Computed values

Y2TeS (P63/mmc), (11-20) surface, 6.0 Å film / DFT-LDA (remark: doubtful: it includes the strain energy of another functional's geometry) / surface energy: 1.14 J/m²